Calculated properties

| compound | symmetry | case | functional | remark | E_f [eV per atom] | lab value |
|---|---|---|---|---|---|---|
| Al3B2P2As3 | R3m | - | DFT-PBE | - | -0.19 | - |
| BaPd2Sb2 | P4/mmm | - | DFT (LDA) | doubtful: it includes the strain energy of another functional's geometry | -0.69 | - |
| LiBiV2O7 | C2 | - | DFT-PBEsol | - | -2.16 | - |
| Ga5NP3As | Cm | - | PBE+D3(BJ) | doubtful: it includes the strain energy of another functional's geometry | -0.31 | - |
| PtCu2NiSi4 | Pm | - | DFT-PBEsol | doubtful: it includes the strain energy of another functional's geometry | -0.30 | - |
| SnGe2SiO8 | C2/m | - | DFT (LDA) | - | -2.24 | - |
| PdNi | Fd-3m | - | SevenNet-l3i5 (machine-learned potential) | - | 0.07 | - |
| Ca3Zr3Sn2C2 | P-4m2 | - | PET-MAD-S 1.6 (machine-learned potential) | - | -0.50 | - |
| AlB3N4 | C2/m | - | r²SCAN+rVV10 | doubtful: it includes the strain energy of another functional's geometry | -1.18 | - |
| IrCu | R-3m | - | BLYP | doubtful: it includes the strain energy of another functional's geometry | 0.11 | - |
| EuIn2IrSn2 | Cmcm | - | PBE+U | - | -0.42 | - |
| MoReS4 | P-3m1 | - | DFT-PBE | doubtful: it includes the strain energy of another functional's geometry | -0.61 | - |
| Zn2GaAl3O8 | R-3m | - | DFT-PBE | doubtful: it includes the strain energy of another functional's geometry | -2.51 | - |
| WCu5 | R-3c | - | DFT (LDA) | - | 0.34 | - |
| SnPbGe2 | P-4m2 | - | DFT-PBE | - | 0.15 | - |
| CdFeZnF6 | Cc | - | PBE+U | - | -2.55 | - |
| ZrWN2 | P-6m2 | - | rSCAN | doubtful: it includes the strain energy of another functional's geometry | -0.91 | - |
| K3W4O12 | Im-3m | - | DFT-PBE | doubtful: it includes the strain energy of another functional's geometry | -2.15 | - |
| PZT 50/50 | I4mm | - | DFT (LDA) | doubtful: it includes the strain energy of another functional's geometry | -2.70 | - |
| BaHfO2 | R3m | - | SCAN | doubtful: it includes the strain energy of another functional's geometry | -2.51 | - |
| Sc5In2N7 | C2/m | - | DFT-PBE | - | -1.25 | - |
| γ'-molybdenum monocarbide | P6_3/mmc | - | DFT (LDA) | doubtful: it includes the strain energy of another functional's geometry | -0.13 | MoC (phase not stated): formation enthalpy -2 kcal/mol (298 K) |
| Pt5InAs | P4/mmm | - | DFT (LDA) | doubtful: it includes the strain energy of another functional's geometry | -0.26 | - |
| SnGeSb4Te8 | - | freestanding sheet | DFT-PBEsol | doubtful: it includes the strain energy of another functional's geometry | -0.10 | - |
| HfSiC2 | P3m1 | - | DFT-r2SCAN | - | -0.20 | - |
| Ag2MgPb | P6_3/mmc | - | MACE-MPA-0 (machine-learned potential) | - | 0.11 | - |
| Cs4HfSnCl12 | R-3m | - | DFT-PBE | doubtful: it includes the strain energy of another functional's geometry | -1.81 | - |
| Ge3Si5C5Sn3 | R3m | - | DFT-PBE | - | 0.48 | - |
| ZrWAl6 | C2/m | - | DFT-r2SCAN | doubtful: it includes the strain energy of another functional's geometry | -0.34 | - |
| TiIrPd2Si4 | Pm | - | DFT (LDA) | doubtful: it includes the strain energy of another functional's geometry | -0.54 | - |
| InAlGe | P6_3/mmc | - | PET-OMat-S (machine-learned potential) | doubtful: it relaxed to a cell whose proportions differ from the given one's by over 8% | 0.15 | - |
| CrNbO4 | Cmcm | - | DFT-r2SCAN | not the ground state | -2.62 | - |